MS-PBEl gives hexagonal PtAuAg2 in P-6m2, No. 187 (remark: doubtful: it includes the strain energy of another functional's geometry) an E_form of -0.03 eV atom⁻¹.
r²SCAN+rVV10 predicts that Mn6Ga5 in P63/mmc has a density of states N(E) averaged over approximately E_F ± 0.4 eV of 0.587 states/eV per atom, a spin polarization near the Fermi level of -43.22 % and a largest atomic spin magnetic moment of 3.635 μ_B.